Computed values

According to DFT-PBEsol, IGZO in R3m, no. 160 (at 4 GPa) has a volume per atom of 11 Å3/atom.

At the r2SCAN+SOC level, CuMoPt2 in Pmmm, no. 47 shows a formation energy from the elements of -0.2 eV atom⁻¹.

According to BEEF-vdW, RbY2CsS4 in P-6m2 has a harmonic mean of the directional hole effective masses of 0.842 m₀, a Voigt–Reuss–Hill shear modulus of 25.12 GPa, a Young's modulus (Voigt–Reuss–Hill average) of 62.53 GPa, a C11 of 78.29 GPa and a C12 of 25.13 GPa.

According to rVV10, BrClI4 in P1, no. 1 (remark: doubtful) has an effective mass of electrons of 1.08 m₀.

According to GW (G0W0 from r2SCAN), HgMgS2 in P-4m2, no. 115 has a theoretical VBM–CBM gap of 2.3 eV.

According to r2SCAN+D3(BJ)-ATM, palladium tetrafluoride in Fdd2, no. 43 (+1.6% biaxial strain in the (001) plane) (remark: doubtful) has a mean high-frequency relative permittivity of 4.145 and a directionally averaged long-wavelength refractive index of 2.036.

According to hybrid DFT (HSE06), GaMoRh6 in P4/mmm, no. 123 has a mean density of states in a window of roughly ±0.2 eV centred on EF of 0.407 states/eV per atom.

According to DD-r2SCANH, GaInN4Sc2 in Cmmm, no. 65 has a theoretical smallest direct gap of 1.514 eV.

At the r2SCAN+SOC level, chromium dioxide in Fm-3m, no. 225 (on the lattice of WO2) shows a net magnetic moment μ of 0.7 Bohr magnetons per atom. When unstrained CrO2 (rutile, P42/mnm) is measured, the saturation moment per atom is 0.67 μB (magnetization).

At the PET-MAD-S 1.6 (machine-learned potential) level, NbTiZn2 in P4/mmm, no. 123 (+1% uniaxial strain along [100]) shows a lowest zone-center optical phonon frequency (negative if imaginary) of 156.6 cm⁻¹.

At the PBEsol+DMFT level, FeGaMn2 in P4/mmm, no. 123 shows a theoretical VBM–CBM gap of 0.0 eV.

At the PET-OMat-S (machine-learned potential) level, Mg4Se2SnTe3 in R3m, no. 160 shows a lowest zone-center optical phonon frequency (negative if imaginary) of 44.04 cm⁻¹.

According to DFT (r2SCAN), Mo4Nb7Ta in I4/mmm, no. 139 has a volume per atom of 17 Å3/atom.

According to DFT-PBEsol, CuO3V in Cm, no. 8 has a lattice parameter a of 10.82 angstrom, a lattice parameter b of 3.138 angstrom, a lattice constant c of 4.759 angstrom, a theoretical density of 3.611 g/cm3, an average nearest-neighbor distance of 1.734 angstrom and a conventional-cell β of 112.4 deg.

At the hybrid DFT (HSE06) level, chalcopyrite zinc tin nitride shows a theoretical VBM–CBM gap of 1.2 eV.

According to DFT (LDA), Pb2ZnSSe2 in Imm2 has a formation energy from the elements of -0.5 eV atom⁻¹.